Calculated properties

At the DFT-PBEsol level, a (101) film of HfTiSi (about 10 Å thick (on the ordered crystal's own axes), with Ta for the outermost Ti) shows a density of states within about 0.2 eV of the Fermi level of 0.994 states/eV per atom.

According to r2SCAN+SOC, the (010) surface of NbTi₅C₆ (niobium titanium carbide) [C2/m] (9.2 Å film) has a density of states within about 0.2 eV of the Fermi level of 0.362 states/eV per atom.

At the N12 level, MnFe2Al3 [P4/mmm] shows a density of states within about 0.2 eV of the Fermi level of 1.001 states/eV per atom, a spin polarisation near the Fermi level of -61.97 % and a largest spin moment on one atom of 2.032 μB.

According to DFT-PBEsol, the (110) surface of HfZn₂Ga₂ intermetallic [Cmcm] (7.6 Å film) (remark: doubtful) has a density of states within about 0.2 eV of the Fermi level of 0.346 states/eV per atom.

According to HISS, the (101̄1) surface of CoCu intermetallic [R3̄m] (6.4 Å film) (remark: doubtful: the run may have ended in a false, metastable or unconverged electronic or spin state) has a density of states within about 0.2 eV of the Fermi level of 0.253 states/eV per atom, a spin polarisation near the Fermi level of -3.47 % and a largest spin moment on one atom of 2.191 μB.

At the DFT-r2SCAN level, a (010)-oriented MoSi₃C₄ surface [Cm] (4.6 Å film) shows a density of states within about 0.2 eV of the Fermi level of 0.161 states/eV per atom.

According to DFT-HSE06, a (112̄0) slab of KZrTe₂ (potassium zirconium telluride) (about 8 Å thick (on the ordered crystal's own axes), with Rb for the outermost K) has a density of states within about 0.2 eV of the Fermi level of 0.382 states/eV per atom.

According to r2SCAN+SOC, the (11-20) surface of Sc4InSnC2 [P-6m2] (5.0 Å film) (remark: doubtful) has a density of states within about 0.2 eV of the Fermi level of 0.244 states/eV per atom.

At the DFT-PBEsol level, the (110) surface of Y₃CoTe (yttrium cobalt telluride) [P2₁/m] (10.4 Å film) shows a density of states within about 0.2 eV of the Fermi level of 1.005 states/eV per atom.

At the DFT-HSE06 level, a (111)-oriented L12 VRh₃ surface (6.5 Å film) shows a density of states within about 0.2 eV of the Fermi level of 0.753 states/eV per atom.

At the HISS level, the (001) surface of Ti8ZnSb2 [C2/m] (19.1 Å film) shows a density of states within about 0.2 eV of the Fermi level of 0.639 states/eV per atom.

According to DFT (LDA), Nb₂Pd intermetallic [I4/mcm] has a density of states within about 0.2 eV of the Fermi level of 1.139 states/eV per atom.

At the MS-PBEl level, the (100) surface of Ni8SnAs2 [P-1] (4.1 Å film) shows a density of states within about 0.2 eV of the Fermi level of 0.845 states/eV per atom.

At the HSE12s level, the (11-20) surface of Cr2AlC [R-3m] (8.4 Å film) shows a density of states within about 0.2 eV of the Fermi level of 0.242 states/eV per atom, a spin polarisation near the Fermi level of 22.91 % and a largest spin moment on one atom of 3.060 μB.

According to DFT-HSE06, the (101) surface of CaLa2O2 [I4/mmm] (12.0 Å film) has a density of states within about 0.2 eV of the Fermi level of 0.551 states/eV per atom.

At the DFT-r2SCAN level, the (11-20) surface of Sc4SnBiN2 [P-6m2] (8.3 Å film) shows a density of states within about 0.2 eV of the Fermi level of 0.630 states/eV per atom.

According to mBEEF, the (110) surface of MnFe₃Co intermetallic [Imm2] (6.0 Å film) has a density of states within about 0.2 eV of the Fermi level of 1.078 states/eV per atom, a spin polarisation near the Fermi level of -67.48 % and a largest spin moment on one atom of 3.469 μB.

According to DFT-PBEsol, a (110)-oriented SrRh₂SiGe surface [P4/nmm] (4.2 Å film) (remark: doubtful) has a density of states within about 0.2 eV of the Fermi level of 0.549 states/eV per atom.

At the HSEsol level, Co2Pt [C2/m] shows a density of states within about 0.2 eV of the Fermi level of 0.243 states/eV per atom, a spin polarisation near the Fermi level of -23.88 % and a largest spin moment on one atom of 2.250 μB.

According to DFT-r2SCAN, the (112̄0) surface of WMoCrC₃ (tungsten molybdenum chromium carbide) [P3m1] (7.1 Å film) has a density of states within about 0.2 eV of the Fermi level of 0.453 states/eV per atom.

At the DFT-PBEsol level, a (110) slab of NiAu₂Zn intermetallic (about 8 Å thick, with Cu for the outermost Au) shows a density of states within about 0.2 eV of the Fermi level of 0.610 states/eV per atom.

According to vdW-DF-cx, the (010) surface of Ir₅Pt intermetallic [Cmmm] (17.3 Å film) has a density of states within about 0.2 eV of the Fermi level of 1.162 states/eV per atom.

According to BEEF-vdW, TiTa₄Mo₅ intermetallic [P4/mmm] has a density of states within about 0.2 eV of the Fermi level of 0.915 states/eV per atom.

At the DFT-PBEsol level, the (110) surface of MgRhSb [F-43m] (6.6 Å film) shows a density of states within about 0.2 eV of the Fermi level of 0.560 states/eV per atom.